Q: What does PBE give for InGaAl8As10 (Cm, No. 8) (+2% biaxial strain in (100), no Poisson relaxation)?
A: The hole mass (harmonic mean over directions) is 0.161 m_e, the energy relative to the unstrained cell is 9.086 meV/atom and the mean in-plane stress, positive in tension is 2.909 GPa.

Task: estimate the PBEsol result for mercuric phosphide (Ia-3, No. 206).
Answer: formation energy 0.2 eV per atom

Task: estimate the r²SCAN result for PbGePAs (R3m) (remark: doubtful: it includes the strain energy of another functional's geometry).
Answer: formation energy 0.2 eV per atom

Q: What does EAM (force field) give for FePtNi6 (Fm-3m)?
A: The shear modulus (Hill average) is 73.18 GPa, the Young's modulus (Hill average) is 195.1 GPa, the elastic constant C11 is 242.0 GPa, the elastic constant C12 is 171.1 GPa, the elastic constant C44 is 118.3 GPa and the Poisson's ratio (Hill average) is 0.333.

Task: estimate the PBEsol result for TaTiRu2 (P4/mmm, No. 123) (+1.5% [110]/[001] shear strain).
Answer: mean Fermi velocity 3.403 10⁵ m/s, energy relative to the unstrained cell 0.979 meV/atom and shear stress 1.426 GPa

Task: estimate the PBEsol result for Fe2CoNi (Pmm2, No. 25) (+3.6% [001]/[010] shear strain).
Answer: computed band gap 0.0 eV

Task: estimate the PBE result for Bi3SbSeTe5 (Cm, No. 8).
Answer: hole mass (harmonic mean over directions) 0.247 m_e

Q: What does r²SCAN give for Mg3ZnO4 (P4/mmm, No. 123)?
A: The energy relative to the R-3m structure is -1.48 meV/atom.

Q: What does HSE06@PBE give for PbCdSSe (R3m, No. 160)?
A: The computed smallest direct gap is 2.095 eV.

Q: What does PBE give for YTaBr2Cl6 (P1, No. 1) (under uniaxial strain of +1% in the [001] direction)?
A: The computed smallest direct gap is 1.665 eV.

Q: What does PBE give for K8SeS3 (Pm-3m, No. 221)?
A: The formation energy is -1.1 eV per atom.

Q: What does LDA give for BeCd2 (Amm2, No. 38)?
A: The volume is 17 Å³ per atom.